Computed values

Sr₆N₃ClF₂ (#164)
functional: r²SCAN
V/N: 20.2 Å³ per atom

Sr₂NiIrO₆ (#1)
functional: r²SCAN+U
elastic stiffness C24: -6.3 GPa
elastic stiffness C25: 1.2 GPa
elastic stiffness C26: 4.8 GPa
elastic stiffness C34: -3.2 GPa
elastic stiffness C35: -1.2 GPa
elastic stiffness C36: -3.7 GPa

TiTaIrPt (#119)
functional: r²SCAN
net magnetic moment μ: 0.00 μB per atom

C₁₁H₂₀PPd (#2)
functional: HSE
calculated E_g (direct): 3.34 eV
calculated E_g^SOC: 3.25 eV